Computed values

formula & symmetry & case & method & remark & highest Γ-point phonon frequency [1/cm] \\
\hline
Ba4N2HBr & R-3m & +0.75% biaxial strain in the (0001) plane & r²SCAN & without LO-TO splitting & 719 \\
rhombohedral Zr$_{3}$N$_{2}$ & R-3m, no. 166 & - & PBEsol & without LO-TO splitting & 491 \\